crystal & space group & method & result \\
\hline
Zr₄NbAl₃ & P4/mmm, no. 123 & DFT (r2SCAN) & resistivity times mean free path along worst axis 77.9 ×10⁻¹⁶ Ω m² \\
InAtBr₂ & C2/m, no. 12 & r²SCAN+rVV10 & mean Bader charge (In) 1.35 e; mean Bader charge (At) -0.27 e; mean Bader charge (Br) -0.54 e \\
Ti₂VC₃ & Immm, no. 71 & DFT (r2SCAN) & volume 10 Å³/atom \\
Cs2AgPuCl6 & Fm-3m & r²SCAN+rVV10 & theoretical band gap 1.1 eV \\